Computed values

Cu8Sn3 in C2/m
functional: SevenNet-0 (machine-learned potential)
bulk modulus B: 110 GPa

Co5PtNi2 in I4/mmm
functional: EAM (force field)
bulk modulus B: 183 GPa

Pb3SSeTe in P3m1
functional: DFT (PBEsol)
bulk modulus B: 52 GPa

TiNbPd4 in C2/m, on the lattice of TiVPd4
functional: r2SCAN meta-GGA
bulk modulus B: 242 GPa

Zr2Hf2C3N in R-3m
functional: SevenNet-l3i5 (machine-learned potential)
bulk modulus B: 232 GPa

In2Al4As5Sb in P3m1
functional: DFT (PBEsol)
bulk modulus B: 63 GPa

Ta3NbSn2S12 in P1
functional: MACE-MPA-0 (machine-learned potential)
bulk modulus B: 19 GPa

Co2AlGa2 in P-3m1
functional: HSE06 hybrid DFT
bulk modulus B: 157 GPa